Simulation summary

According to LDA, cubic GaRh7 (No. 225) (under uniaxial strain of +1.6% in the [001] direction) has an average DOS within approximately ±0.2 eV of the Fermi level of 1.086 states/eV per atom. According to optB88-vdW, LaZnGe (Imma) has an average DOS within approximately ±0.2 eV of the Fermi level of 0.689 states/eV per atom. At the mBEEF level, monoclinic N3W2Zr (No. 8) shows an average DOS within approximately ±0.2 eV of the Fermi level of 0.315 states/eV per atom. At the HSE06 level, TaTiSi (I4/mmm) (on the lattice of ZrTiSi) shows an average DOS within approximately ±0.2 eV of the Fermi level of 0.491 states/eV per atom.